Computed values

Formula; Case; Method; Remark; Stable charge state q at EF = EV (amorphous ZrO2) [e]; Equilibrium defect charge in the n-type limit, EF = EC of amorphous ZrO2 [e]
oxygen vacancy with incorporated fluorine near the interface between amorphous ZrO2 and the amorphous Al2O3 beneath it; 0.1 Å into the amorphous Al2O3 from interface 1; r²SCAN; "one site in one model; shallow levels aren't counted"; 1; 0.00